DFT results

| formula | symmetry | method | result |
|---|---|---|---|
| Pt<sub>2</sub>Pd<sub>3</sub>Mn | Cmmm | r²SCAN | Bader volume averaged over Mn sites 10.2 Å^3; Bader volume averaged over Pd sites 14.9 Å^3; Bader volume averaged over Pt sites 17.3 Å^3 |
| Sc2WRu5Si2 | P4/mbm | r²SCAN | Bader volume averaged over Sc sites 10.3 Å^3; Bader volume averaged over W sites 14.8 Å^3; Bader volume averaged over Ru sites 18.9 Å^3; Bader volume averaged over Si sites 10.3 Å^3 |
| ZnCo<sub>8</sub> | I4/mmm | r²SCAN | Bader volume averaged over Co sites 11.0 Å^3; Bader volume averaged over Zn sites 11.2 Å^3 |
| GaFe<sub>2</sub>CrN | C2/m | r²SCAN | Bader volume averaged over Cr sites 10.6 Å^3; Bader volume averaged over Fe sites 11.2 Å^3; Bader volume averaged over Ga sites 16.2 Å^3; Bader volume averaged over N sites 8.9 Å^3 |
| InLi<sub>5</sub>Se<sub>4</sub> | Pmmn | r²SCAN | Bader volume averaged over Li sites 4.0 Å^3; Bader volume averaged over In sites 20.6 Å^3; Bader volume averaged over Se sites 45.4 Å^3 |
| SrLiRbI<sub>4</sub> | P2<sub>1</sub>/m | r2SCAN+rVV10 | Bader volume averaged over Rb sites 30.9 Å^3; Bader volume averaged over Li sites 3.8 Å^3; Bader volume averaged over Sr sites 21.3 Å^3; Bader volume averaged over I sites 55.5 Å^3 |
| FeTa<sub>3</sub>P<sub>6</sub>O<sub>24</sub> | R3 | r2SCAN+U | Bader volume averaged over Fe sites 7.3 Å^3; Bader volume averaged over Ta sites 8.9 Å^3; Bader volume averaged over P sites 2.8 Å^3; Bader volume averaged over O sites 16.3 Å^3 |
| LaTiIr2Ga | I-4m2 | r²SCAN | Bader volume averaged over La sites 20.6 Å^3; Bader volume averaged over Ti sites 10.6 Å^3; Bader volume averaged over Ir sites 25.4 Å^3; Bader volume averaged over Ga sites 14.7 Å^3 |
| Pt<sub>12</sub>Cr<sub>3</sub>Ta | P4/mmm | r²SCAN | Bader volume averaged over Ta sites 11.4 Å^3; Bader volume averaged over Cr sites 9.6 Å^3; Bader volume averaged over Pt sites 16.7 Å^3 |
| Ni<sub>2</sub>Mg<sub>3</sub>Tb<sub>2</sub> | Cmmm | r²SCAN | Bader volume averaged over Tb sites 19.1 Å^3; Bader volume averaged over Mg sites 22.2 Å^3; Bader volume averaged over Ni sites 22.6 Å^3 |
| Hg<sub>2</sub>AgLiBr<sub>6</sub> | R-3 | r2SCAN+rVV10 | Bader volume averaged over Li sites 3.8 Å^3; Bader volume averaged over Ag sites 19.4 Å^3; Bader volume averaged over Hg sites 25.4 Å^3; Bader volume averaged over Br sites 33.3 Å^3 |
| ZnBiAgO<sub>4</sub> | Imma | r²SCAN | Bader volume averaged over Ag sites 20.0 Å^3; Bader volume averaged over Bi sites 13.6 Å^3; Bader volume averaged over Zn sites 9.5 Å^3; Bader volume averaged over O sites 13.3 Å^3 |
| Ni2MnS4 | Imma | r²SCAN | Bader volume averaged over Ni sites 11.1 Å^3; Bader volume averaged over Mn sites 9.2 Å^3; Bader volume averaged over S sites 20.0 Å^3 |
| Cu<sub>8</sub>Se<sub>3</sub>S<sub>3</sub> | R-3m | r²SCAN | Bader volume averaged over Cu sites 13.8 Å^3; Bader volume averaged over Se sites 22.1 Å^3; Bader volume averaged over S sites 22.3 Å^3 |
| Pd<sub>3</sub>Ca<sub>7</sub> | P6<sub>3</sub>mc | r²SCAN | Bader volume averaged over Ca sites 20.2 Å^3; Bader volume averaged over Pd sites 50.7 Å^3 |
| Cd<sub>2</sub>P<sub>2</sub>O<sub>7</sub> | P-1 | r²SCAN | Bader volume averaged over Cd sites 14.6 Å^3; Bader volume averaged over P sites 2.8 Å^3; Bader volume averaged over O sites 14.2 Å^3 |